Calculated properties

- uncovered (110) surface of GeO2 with the rutile structure, ordered monolayer of the phosphonic acid C10H6F17O3P (R-PO(OH)2 → RPO3H* + H*, R = 1H,1H,2H,2H-perfluorodecyl, H* on a surface anion), coverage 2.24 molecules nm⁻², 2 per surface cell: rev-vdW-DF2 (remark: sensitive to the slab's thickness; protons moved, so the layer isn't quite the equation's product) number of gauche dihedrals in the tail chains 0 per cell, average number of molecule–surface bonds 2 per molecule, mean bond length between adsorbate O and surface Ge 1.93 Å
- an O vacancy near the interface of amorphous SiO2 on amorphous InGaZnO4 (model 2), 0.5 Å into the amorphous InGaZnO4 from interface 1: DFT (r2SCAN) (remark: one site in one model; one charge is only metastable; the glass itself may hold the carrier; includes a wider rearrangement of the stack; the carrier is trapped on other atoms nearby; the same calculation in HSE06 missed its lab check) ε(-1/-2) − E_VBM, a-InGaZnO4 1.78 eV
- hydroxylated m-HfO2(-111) surface with terminal OH, bridging OH and H2O coverages of 2.3, 2.3 and 2.3 nm⁻², N atom (in C6H18N3Sn; bonded to 2 C and Sn, and to Hf of the surface) of the adsorbed product of the step O-H* + Sn(NMe2)4 → O-Sn(NMe2)3* + HNMe2, 0.76 nm⁻² coverage: r2SCAN ΔSCF on r2SCAN+rVV10 geometries (remark: its lab check passed, but had no case like this; the product may have lower forms) N 1s BE (vs. E_vac of the adsorbate-free surface, one-point calibration to experiment) 403.03 eV
- Si–N bond cleavage by aqueous HF2⁻ in the silicon nitride cluster model Si(OH)3-NHSiH3, 2 additional explicit H₂O, etchant at 1 mol L⁻¹, associative reaction path: r2SCAN-D4/SMD//B3LYP-D4 (remark: this method missed its lab check; ωB97M-V's Si-N barriers are far below those from measured etch rates) activation free energy at 25 °C (largest rise from the reactants or any earlier minimum) 44.0 kJ mol⁻¹, log10 of the Eyring rate constant per bond (s⁻¹) at 25 °C and 1 M etchant 5.1
- InN, substitutional Se on the N site: DFT (r2SCAN) Q_Bader(Se), q = +1 -0.93 e
- Si2CN4 (Aea2), substitutional Ta on the Si site: DD-RSH-CAM minimum Ta–N interatomic distance in charge state -3 2.02 Å, Ta off-site displacement, q = -3 0.36 Å, minimum Ta–N interatomic distance in charge state -4 1.84 Å, Ta off-site displacement, q = -4 0.57 Å
- single W adatom at a close-packed step of V(110): transition-state theory on r2SCAN+rVV10 with PBEsol's prefactor (remark: this method missed its lab check on barriers; the adatom is metastable, as it's lower once it enters or rearranges the surface) interlayer mass-transport rate per path, hopping mechanism, downward, at 25 °C 1.8e-24 s⁻¹, interlayer mass-transport rate per path, hopping mechanism, downward, at 100 °C 3.5e-17 s⁻¹, interlayer mass-transport rate per path, hopping mechanism, downward, at 250 °C 6.8e-09 s⁻¹, interlayer mass-transport rate per path, hopping mechanism, downward, at 400 °C 0.00027 s⁻¹
- (0001)-oriented wurtzite AlN between shorted (111)-oriented platinum electrodes, 8 cation planes thick, fcc Pt strained to fit the film, abrupt single-domain model, with 1 N added for each outermost cation at its top interface, polarized toward the top interface: r2SCAN+rVV10 (remark: not checked against measurements; an electrode reconstructed) normalized out-of-plane polarization P/P_bulk in the middle of the film 98 %